Simulation summary

Within RPBE on rescaled r2SCAN geometries, a free-standing (0001) nanofilm (thickness 1.3 nm) of TaN in No. 187 (conduction along [11-20] at 300 K, ordered array of 6.7 oxygen adatoms per nm² on the upper face of 9 atomic layers ending in tantalum on both sides) (remark: not checked against measurements; a slightly lower magnetic state may exist; for the clean film: functionals differ widely on its moments) is found to have a ratio to the clean film's ballistic conductance (along the same crystal direction) of 0.928.